* 2H-MoTe2 (P63/mmc) with F on 6.25% of the Te sites (1.6×10²¹ cm⁻³), bulk layered crystal, periodic array of neutral dopants, at the undoped r2SCAN+rVV10 lattice, site symmetry 3m, no spin-orbit coupling: HSE06 on r2SCAN+rVV10 geometries (remark: not checked against measurements; another form is close in energy, and other methods may prefer it) fluorine character of the conduction band edge 0.2 %, conduction band edge spin splitting (minority minus majority) -0.039 eV
* 2H-MoS2 (P63/mmc) with F on 6.25% of the S sites (2.3×10²¹ cm⁻³), bulk layered crystal, periodic array of neutral dopants, at the undoped r2SCAN+rVV10 lattice, site symmetry m, no spin-orbit coupling: LAK on r2SCAN+rVV10 geometries (remark: not checked against measurements; another form is close in energy, and other methods may prefer it) fluorine character of the conduction band edge 1.6 %, conduction band edge spin splitting (minority minus majority) -0.013 eV